| crystal | space group | case | functional | remark | surface energy σ [J m⁻²] |
|---|---|---|---|---|---|
| NaGdTiO4 | P-421m | (001) surface | DFT-r2SCAN | - | 0.46 |
| Cs3RbPtTe | Pmn21 | (001) surface | r2SCAN+rVV10 | - | 0.28 |
| Nb₂₉O₃₁Ta(100) surface | P4 | - | DFT-r2SCAN | - | 1.67 |
| C₆HfMo₃ScV(112̄1) surface | P6̄c2 | - | DFT-r2SCAN | - | 2.62 |
| Ta2C | P-3m1 | (10-11) surface | DFT-PBEsol | - | 3.23 |
| Al₆Nb₃Sc₄Zr(213̄0) surface | P6mm | - | DFT-r2SCAN | - | 1.87 |
| BaKMoO₆Rh(100) surface | F4̄3m | - | DFT-r2SCAN | may be polar | 1.11 |
| Hf3BN | Pnma | (011) surface | DFT-r2SCAN | - | 2.47 |